Simulation summary

amorphous InGaZnO4, Zn atom (bonded to 5 O; 3.90 Å from the defect) at an O vacancy (charge 0; the missing O was bonded to 1 In, 1 Ga and 1 Zn; nearest metals Zn at 1.6 Å, Ga at 1.9 Å, In at 1.9 Å, Ga at 2.6 Å and Ga at 3.0 Å) by HSE06 on r²SCAN geometries (remark: such values missed their lab check; a learned potential made the glass) -> C_Q(⁶⁷Zn) -33.8 MHz